First-principles data

Compound & System & Theory & Remark & ΔE‡ for the hop into a neighboring Ru vacancy [eV] \\
\hline
Pd atom occupying an Ru site in amorphous Ru$_{72}$B$_{28}$ & arithmetic mean over sites & PBEsol on r2SCAN geometries & not checked against measurements; a learned potential made the glass; sites were chosen for an easy hop of the host's atom & 0.59 \\